Simulation summary

r²SCAN predicts that an O atom (bonded to 2 Ga and 1 Zn; 2.86 Å from the defect) at an O vacancy holding one H (charge +1; as H on metal; the missing O was bonded to 1 In, 1 Ga and 1 Zn; nearest metals Ga at 1.8 Å, Zn at 2.1 Å, In at 2.4 Å, Zn at 3.0 Å and Ga at 3.5 Å) in amorphous InGaZnO4 (remark: not checked against measurements; a learned potential made the glass; includes a lasting rearrangement of the glass; without the cell's charged background, about 0.2 eV higher per unit of positive charge; with the core hole its sign may differ) has an initial-state O 1s binding-energy shift (relative to its element's mean in the defect-free film) of 0.13 eV and an initial-state O 1s binding-energy shift (relative to the same atom without the defect) of 0.13 eV.